Computed values

| Crystal | Space group | Case | Functional | Result |
|---|---|---|---|---|
| Zr₂NiOsSb₂ | P4̄m2, No. 115 | (001) slab, no spin | r²SCAN | surface energy σ 1.77 J/m2 |
| CaSn₄Te₅ | I4/m, No. 87 | temperature: 600, bands: hse06, carriers: holes, doping: 19 | AMSET without the carriers' screening of phonons (r²SCAN's bands fitted to HSE06's, with spin-orbit coupling) | AMSET-calculated hole mobility μh at 600 K 141 cm² V⁻¹ s⁻¹; hole drift mobility along the second-best axis at T = 600 K from AMSET 139 cm² V⁻¹ s⁻¹; fraction of hole scattering due to polar phonons in the pure crystal at 600 K 95 %; 1/τ_POP (holes, pure crystal, 600 K) 65.6 per ps; AMSET-calculated mobility at 600 K for a hole concentration of 10¹⁹ cm⁻³ 137 cm² V⁻¹ s⁻¹; σ (p = 10¹⁹ cm⁻³, 600 K, AMSET) 219 S/cm |
| HfTa₃O₆ | R3̄, No. 148 | - | HSE06 | calculated minimum direct band gap 2.20 eV |
| Ir₄Ge₃Sb₆Te₃ | R3̄, No. 148 | - | r²SCAN | volume 24.2 Å³/atom |
| Ba₅Si₈O₂₁ | C2/c, No. 15 | - | PBE0 | E_f -3.08 eV/atom |
| Ba₃Nb₅O₁₄N | Pc, No. 7 | - | r²SCANh | electronic part of the relative permittivity (εel) 4.88; lowest optical phonon frequency at Γ 19 cm⁻¹; highest zone-centre vibrational frequency including the LO shift 908 cm⁻¹ |
| Sr₃Ir₂O₈ | P2₁/m, No. 11 | - | r²SCAN | compression modulus 88 GPa |
| Be5Te4Se | Imm2 | - | r²SCAN+rVV10 | net magnetic moment μ 0.00 μB per atom |
| Co3BeSi4 | R-3m | - | r²SCAN | compression modulus 202 GPa |
| YGa2 | P6/mmm | - | G0W0 from r²SCAN | τe at 2 eV (G₀W₀) 8.9 fs; electron λ_inel (2 eV, G₀W₀) 5.5 nm; electron λ_inel (5 eV, G₀W₀) 1.3 nm; G0W0 quasiparticle lifetime of holes 2 eV below the Fermi level 5.0 fs; hot-hole inelastic mean free path λh at 2 eV from one-shot GW 3.6 nm |
| RbTe₂O₆ | C2/m, No. 12 | - | HSE06 | calculated electronic band gap 1.59 eV |
| 3R-MoSeS | R3m | - | r²SCAN with the gap of HSE06, with independent particles | optical constant k of the film at 365 nm 2.29; real part of the film's complex refractive index at 365 nm 3.91 |
| Rh₂Ga₉ | I4/m, No. 87 | - | r²SCAN | net magnetic moment μ 0.00 μB per atom |
| BaZn₄Se₅ | P4̄m2, No. 115 | - | HSE06 | calculated electronic band gap 2.19 eV |
| platinum disulphide | R3̄m, No. 166 | (0001) slab | r²SCAN+D4 | ionization energy 6.22 eV |
| fluorite-type copper dialuminide | - | (111) slab | r²SCAN | vacuum work function 4.43 eV |
| MgCoO2 | P3m1 | - | r²SCAN | theoretical density 4.33 g cm⁻³; formation energy ΔEcp relative to the most competing phases 109 meV atom⁻¹; energy of cohesion 5.00 eV/atom |
| Ag₂Hg₃Ga₂S₂Cl₆ | P1̄, No. 2 | - | HSEsol | net magnetic moment μ 0.00 μB per atom |
| ThIrSn | P6̄2m, No. 189 | - | LDA | E_f -0.90 eV/atom |
| ordered K₀.₅Na₀.₅TaO₃ | Fm3̄m, No. 225 | - | r²SCAN | elastic shear modulus 129 GPa; Young's modulus E 322 GPa |
| ordered Ge₀.₁₂₅Si₀.₈₇₅C | P4̄m2, No. 115 | temperature: 300, carriers: electrons, doping: 19 | r²SCAN | relative contribution of polar optical phonons to electron scattering in the pure crystal at room temperature 75 %; inverse electron lifetime due to polar phonons in the impurity-free crystal at room temperature 1.5 per ps; AMSET-calculated best-axis power factor (PF) at room temperature, maximized over electron concentration 28.1 μW/(cm K²); AMSET n-type PF_best/PF_worst at room temperature and the optimal doping for the best axis 1.0; peak n-type ZT at room temperature with an assumed lattice thermal conductivity 0.63; high-frequency dielectric constant ε∞ used in the AMSET calculation 6.7 |
| GaTi₃Ge₃TaO₁₆ | Cmmm, No. 65 | - | r²SCAN | theoretical density 5.94 g cm⁻³; formation energy ΔEcp relative to the most competing phases 29 meV atom⁻¹; energy of cohesion 5.99 eV/atom |
| Rb₁₁Ag₃O₅ | C2/m, No. 12 | - | r²SCAN+rVV10 | net magnetic moment μ 0.00 μB per atom |
| Al₄GeAs₃ | P4̄3m, No. 215 | (210) slab | r²SCAN | surface energy σ 0.77 J/m2 |
| Zn₁₁SiSb₁₀ | P1, No. 1 | - | r²SCAN | volume 23.8 Å³/atom |
| ordered CsSn₀.₅Si₁.₅As₃ | C2/c, No. 15 | - | r²SCAN | theoretical density 4.40 g cm⁻³; formation energy ΔEcp relative to the most competing phases 21 meV atom⁻¹; energy of cohesion 3.33 eV/atom |
| Mo₃C₂ | R3̄c, No. 167 | (011̄2) slab | r²SCAN | vacuum work function 3.74 eV |
| ordered Sn₀.₅Ge₀.₅Te | R3m, No. 160 | temperature: 300, bands: hse06, carriers: holes, doping: 19 | r²SCAN's bands fitted to HSE06's (with spin-orbit coupling) | HSE06 band gap of the underlying bands, including spin–orbit coupling 0.34 eV |
| ordered SrSnV₂W₀.₅Mo₀.₅O₁₁ | P1, No. 1 | - | DD-RSH-CAM with spin-orbit coupling | calculated electronic band gap 5.92 eV |
| Ca₂PdSi | P2₁/m, No. 11 | - | r²SCAN | elastic shear modulus 20 GPa; Young's modulus E 52 GPa |
| Hf₂Te | Pnma, No. 62 | - | r²SCAN | compression modulus 117 GPa |
| AlSiCN | P3m1 | - | HSE06 | calculated minimum direct band gap 5.36 eV |